ZrSi5C6 in P3m1 was studied in LDA, where its electron effective mass equals 0.83 m_e.
MgSiBi2 in P3m1 was studied in GGA-PBEsol, where its ρ equals 5.880 g cm⁻³, its average nearest-neighbor distance ⟨dNN⟩ equals 2.697 Å, its lattice parameter along the a axis equals 4.499 Å, its c lattice constant equals 7.576 Å and its average of the 4 shortest interatomic distances from the Mg site equals 2.816 Å.
Within GGA-PBEsol, LiBGeO4 in I-4 (remark: doubtful) is found to have a hole eff. mass (directional harmonic avg.) of 4.067 m_e.
HfO2 in Pca21 (-1.6% [010] uniaxial strain) was studied in vdW-DF, where its calculated bandgap energy equals 4.36 eV. In experiments on unstrained HfO2 (phase not stated), the band gap is 5.8 eV (approximate value).
Within SCAN, B2 ZrPd in Pm-3m is found to have a mean atomic volume of 18.4 Å3/atom.
Within GLLB-SC, Li2TaNbO6 in R3 (+4.5% shear strain between [1-100] and [11-20]) is found to have a hole eff. mass (directional harmonic avg.) of 2.404 m_e.
Within GGA-PBE, a sheet of BiInSe3 (+1.2% uniaxial strain in its plane, at right angles to a shortest lattice vector) is found to have an IP of 5.80 eV.
1T-HfS2 in P-3m1 was studied in PBE0, where its calculated direct gap Eg,dir equals 3.502 eV.
rhombohedral BiAlO3 was studied in GGA-PBEsol, where its calculated bandgap energy equals 2.79 eV.
Within LDA, LaIrGe3 in I4mm (P = 6 GPa) is found to have a mean density of states in a window of roughly ±0.2 eV centred on EF of 0.302 states/eV per atom.
Within GGA-PBE, ordered Sc0.5In0.5N in I41/amd (P = 10 GPa) is found to have a calculated direct gap Eg,dir of 2.080 eV.
Within HSEsol, Sc3GaN4 in P4/mmm is found to have a calculated direct gap Eg,dir of 1.233 eV.